DFT results

## orthorhombic ordered Cd₀.₃₇₅Zn₀.₆₂₅Se (space group Pmm2)
HSE06 results
calculated widest band gap in the vicinity of the Fermi level: 1.913 eV
calculated E_LUMO − E_HOMO: 1.913 eV

## trigonal HfMo₃Se₂Te₆ (space group P3m1), Cl_Te (site 5 of 6), 1 in 24
rVV10 results
substitution energy: -0.33 eV

## M-type gadolinium tantalate (space group C2/c), Ti_Gd, 1 in 4
PBEsol results
remark: doubtful
total magnetization of the cell: 20 Bohr magnetons
largest local magnetic moment (spin contribution): 6.787 Bohr magnetons

## orthorhombic TiRu₆Al₅ (space group Cmmm)
r2SCAN results
cell volume per atom: 13.5 Å3/atom

## 1T'-tantalum ditelluride
rev-vdW-DF2 results
density of electronic states g(E) within roughly 0.4 eV on either side of the Fermi level: 0.435 states/eV per atom

## tetragonal PtCuGa₄ (space group P4/mmm)
r²SCAN+SOC results
density of electronic states g(E) within roughly 0.2 eV on either side of the Fermi level: 0.311 states/eV per atom

## rhombohedral vanadium aluminum carbide (V₂AlC) (space group R3m), (11-20) surface, 5.8 Å film
r²SCAN+D3(BJ)-ATM results
density of electronic states g(E) within roughly 0.2 eV on either side of the Fermi level: 0.523 states/eV per atom

## BaSrGa4O8 (space group Imm2), Zn substituting for Ga, 1 in 8
r2SCAN results
total magnetization of the cell: 1 Bohr magnetons
largest local magnetic moment (spin contribution): 0.367 Bohr magnetons